| Crystal | Space group | Case | Theory | Remark | Electron effective mass [electron masses] |
|---|---|---|---|---|---|
| O6Pb2SnTi | P4mm | - | mBJ | doubtful | 0.99 |
| ordered Cd0.5Zn0.5Br2 | P2/m | - | LDA | - | 0.24 |
| AlGa2N6Sc3 | P3m1 | +3% biaxial strain parallel to (0001) | GGA-PBE | - | 0.25 |
| AlBi2O6Sc | P4/mmm | - | r²SCAN | - | 0.19 |
| Al3As2Sb | P3m1 | -0.5% biaxial strain in the (0001) plane | r2SCAN+D3(BJ) | doubtful | 0.22 |
| GaN2Y | R3m | - | GGA-PBEsol | - | 0.16 |
| ordered W0.5Mo0.5Te2 | P-6m2 | - | WC | - | 0.45 |
| ordered Sc0.5Ga0.5N | P3m1 | +1.5% biaxial strain parallel to (11-20) | GGA-PBEsol | - | 0.21 |
| ordered YSc0.5In0.5N2 | R3m | -4.5% biaxial strain parallel to (0001) | GGA-PBEsol | - | 0.31 |
| SnGeSi10 | Cm | -1.2% biaxial strain in the (010) plane | GGA-PBE | - | 0.30 |
| smithsonite (CO3Zn) | - | +1% biaxial strain parallel to (0001) | WC | - | 0.69 |
| Ga5InN6 | P3m1 | - | LDA | - | 0.13 |
| AsK4PZn | R3m | -1.5% [11-20] uniaxial strain | r²SCAN | - | 0.28 |
| ordered Si0.5Ge2.5N4 | Pm | applied [010]–[001] shear of +1.5% | GGA-PBE | - | 0.27 |
| ferroelectric LiNbO3 | - | +1.5% biaxial strain parallel to (0001) | SCAN | doubtful | 1.16 |
| GeSi7 | R3m | - | GGA-PBE | - | 0.26 |
| ordered ScGa0.5Al0.5O3 | P-6m2 | - | r²SCAN | - | 0.58 |
| Pb2ZrTiO6 | Amm2 | - | r2SCAN+rVV10 | doubtful | 0.53 |
| zinc-blende BeS | F-43m | -3% uniaxial strain along [001], other dimensions held | PBEsol+D3(BJ)-ATM | - | 0.36 |
| As2Cu3I2Ta | Cmm2 | +1.5% biaxial strain parallel to (010) | PW91 | - | 1.26 |
| Cu2S | Pn-3m | - | LDA | - | 0.19 |
| Ag4OS | P-43m | - | GGA-PBEsol | - | 0.39 |
| Tl3AsSe2S | Cm | - | GGA-PBE | - | 0.36 |
| Br2HNaZn | Pmmm | at a pressure of 15 GPa | GGA-PBEsol | - | 0.63 |
| BiSbSe3 | - | two-dimensional structure, biaxial in-plane strain ε = +1.5% | GGA-PBE | - | 0.11 |
| ordered CdScAl0.5Ga0.5O4 | Pm | - | GGA-PBEsol | - | 0.37 |
| Ga3N6Sc2Y | Pm | - | GGA-PBEsol | - | 0.34 |
| O3PbSn | Pm-3m | at the lattice parameters of PbTiO3 | r²SCAN | doubtful | 0.30 |
| F3La4N3 | P2/m | -3% biaxial strain parallel to (001) | r²SCAN | - | 0.68 |
| Al2O6ScY | P-3m1 | at a pressure of 5 GPa | LDA | - | 0.46 |
| ordered MoS1.75Se0.25 | P3m1 | - | GLLB-SC | doubtful | 0.66 |
| ordered CaTe0.75Se0.25 | Pm-3m | - | GGA-PBEsol | - | 0.34 |